Task: estimate the r²SCAN result for RbH3Cu2S2O10 (space group C2/m) (remark: not the ground state).
Answer: volume 11.0 Å³/atom

Task: estimate the GGA-PBEsol result for monoclinic stannic sulfide (space group P2₁/c).
Answer: volume 27.7 Å³/atom

Task: estimate the r²SCAN result for Mg5SSeTe3 (space group R3m) (+2.4% uniaxial strain along [1-100]).
Answer: volume 30.0 Å³/atom

Task: estimate the BLYP result for tetragonal Pd1 Sb3 Ta2 (space group P4̄m2).
Answer: volume 22.1 Å³/atom

Task: estimate the r²SCAN+rVV10 result for rhombohedral Co1 Pd2 Pt1 Te6 (space group R3̄) (at p = 1.5 GPa).
Answer: volume 22.4 Å³/atom

Task: estimate the rVV10 result for orthorhombic Ge2 H6 O2 Te1 (space group Cmcm).
Answer: volume 14.0 Å³/atom

Task: estimate the r²SCAN result for trigonal Ba3 Fe2 Nb1 S9 (space group P3̄m1) (at p = 2 GPa).
Answer: volume 21.6 Å³/atom

Q: What does GGA-PBEsol give for orthorhombic Au1 Ba4 Cu1 Si6 (space group Fmm2)?
A: The volume is 24.8 Å³/atom.

Q: What does SevenNet-l3i5 (machine-learned potential) give for wolframite-type nickel(II) molybdate (biaxial ε_∥ = -1%, (001) plane)?
A: The volume is 11.0 Å³/atom.

Q: What does HSE12s give for VSiP (space group P4/nmm)?
A: The volume is 12.8 Å³/atom.

Task: estimate the GGA-PBEsol result for tetragonal Co2 Mn1 Pt9 (space group P4/mmm).
Answer: volume 14.2 Å³/atom

Q: What does AM05 give for trigonal Cd2 Hg1 S1 Se2 (space group P3̄m1)?
A: The volume is 21.8 Å³/atom.

Q: What does HSE give for hexagonal potassium astatide (space group P6₃/mmc)?
A: The volume is 61.0 Å³/atom.

Task: estimate the N12 result for rhombohedral Cr1 Se6 Zr3 (space group R3̄).
Answer: volume 20.5 Å³/atom

Q: What does PBEsol+D3(BJ) give for Mg2Y6N (space group Fm-3m) (-1.6% biaxial strain in the (001) plane)?
A: The volume is 24.3 Å³/atom.

Q: What does GGA-PBEsol give for rhombohedral Ba1 Ni1 O8 S2 (space group R3̄)?
A: The volume is 12.2 Å³/atom.